1. (010)-oriented Co$_{3}$Mn$_{2}$Si surface [Cmmm, No. 65], 11.9 Å film: HISS density of states within about 0.2 eV of the Fermi level 0.269 states/eV per atom, spin polarisation near the Fermi level 13.95 %, largest spin moment on one atom 4.107 μB
2. (10-10)-oriented PtSrZn surface [P-62m, No. 189], 12.5 Å film: r²SCAN density of states within about 0.2 eV of the Fermi level 0.295 states/eV per atom